Compound & Case & Method & Remark & Standard deviation over sites at the top of the valence band of the formation energy (charge +2) [eV] \\
\hline
self-trapped holes (a peroxide at charge +2) in amorphous InGaZnO4 of low density (5.24 g/cm³) & Fermi level at the conduction band minimum, against the perfect film & r2SCAN & a learned potential made the glass; not checked against measurements, and a related check on crystals missed & 0.40 \\
self-trapped-hole peroxide center with net charge +2 in amorphous In-Zn mixed oxide ([In]:[Zn] = 1:2) & Fermi level at the conduction band minimum, against the perfect film & r2SCAN & a learned potential made the glass; not checked against measurements, and a related check on crystals missed & 0.27 \\